Calculated properties

r2SCAN+rVV10 with HSE06 band edges run on NaLi2CuBr4 in I-42m, Mg-for-Cu substitution, equilibrated with the crystal's decomposition phases (remark: further charges may be stable) finished: ΔH_f (E_F = E_VBM + E_g/2) = 1.85 eV
r2SCAN with HSE06 band edges run on delafossite AgGaO2 in R-3m, C-for-O substitution, equilibrated with the crystal's decomposition phases (remark: further charges may be stable) finished: ΔH_f (E_F = E_VBM + E_g/2) = 8.67 eV
r2SCAN+rVV10 with HSE06 band edges run on Ca8AsP3I4 in R-3m, I-on-As antisite defect, at the allowed chemical potentials that minimize its formation energy (remark: further charges may be stable) finished: ΔH_f (E_F = E_VBM + E_g/2) = -0.51 eV
r2SCAN+rVV10 with HSE06 band edges run on GeSeS in P21/c, Dy on Ge's site, in the growth that favours it most finished: ΔH_f (E_F = E_VBM + E_g/2) = 1.99 eV